Re4Se5Te3 (space group P3m1), on the lattice of W4Se5Te3
functional: PBE+D3(BJ)
electronic density of states near the Fermi level (within about 0.4 eV): 0.820 states/eV per atom
spin polarisation in the vicinity of the Fermi level: 8.68 %

Ti₆Hf₂CN₃ (space group No. 12), [100] axis strained uniaxially by -1.5%
functional: r2SCAN
electronic density of states near the Fermi level (within about 0.4 eV): 0.474 states/eV per atom
strain-induced change in total energy: 1.909 meV/atom
tension-positive uniaxial stress: -3.122 GPa

Si (space group Pm-3m)
functional: PBE
electronic density of states near the Fermi level (within about 0.4 eV): 0.444 states/eV per atom
highest phonon frequency at q = 0 for the cell used in the calculation: 245.0 cm^-1

Sn₂SiGe₃ (space group No. 8)
functional: MS2
electronic density of states near the Fermi level (within about 0.4 eV): 0.088 states/eV per atom

cobalt palladium boride (Co₃PdB₂) (space group No. 42), FM ordering
functional: PBEsol
electronic density of states near the Fermi level (within about 0.4 eV): 1.035 states/eV per atom
spin polarisation in the vicinity of the Fermi level: -55.46 %
maximum local spin moment: 1.075 Bohr magnetons

cadmium zinc oxide (Cd₅ZnO₆) (space group No. 38)
functional: PBE
electronic density of states near the Fermi level (within about 0.4 eV): 0.032 states/eV per atom

Pb₄Hf₄C₅Ge₃ (space group No. 156)
functional: LDA
electronic density of states near the Fermi level (within about 0.4 eV): 0.442 states/eV per atom

HfTiSi2 (space group Pmc21)
functional: PBE
electronic density of states near the Fermi level (within about 0.4 eV): 0.348 states/eV per atom

MoTe2 (space group P21/m), -1% uniaxial strain along [010]
functional: LDA
electronic density of states near the Fermi level (within about 0.4 eV): 0.358 states/eV per atom

AlIn₂B₃N₆ (space group No. 156)
functional: r2SCAN+D3(BJ)
electronic density of states near the Fermi level (within about 0.4 eV): 0.335 states/eV per atom

Ga-Al compound GaAl₁₁ (space group No. 38)
functional: RPBE
electronic density of states near the Fermi level (within about 0.4 eV): 0.392 states/eV per atom

Nb₄C₃Ge (space group No. 194)
functional: revPBE
electronic density of states near the Fermi level (within about 0.4 eV): 0.406 states/eV per atom

Si₇C₆Ge (space group No. 160), under 6 GPa
functional: rev-vdW-DF2
electronic density of states near the Fermi level (within about 0.4 eV): 0.123 states/eV per atom

FeNiO2 (space group C2/m), +1% uniaxial strain along [010], other dimensions held
functional: RPBE
remark: doubtful: the average over energy may be far from the value at the Fermi level itself, and can even change the other way
electronic density of states near the Fermi level (within about 0.4 eV): 0.767 states/eV per atom

tantalum niobium carbide (Ta₃Nb₅C₈) (space group No. 156), with the lattice vectors of Ta₃Nb₅N₈
functional: PBE
electronic density of states near the Fermi level (within about 0.4 eV): 0.698 states/eV per atom

Fe-Pt-Ni compound Fe₂PtNi₉ (space group No. 123), uniaxially strained by +2% along [100], zero transverse strain
functional: LDA
electronic density of states near the Fermi level (within about 0.4 eV): 1.153 states/eV per atom
spin polarisation in the vicinity of the Fermi level: -51.99 %
maximum local spin moment: 2.800 Bohr magnetons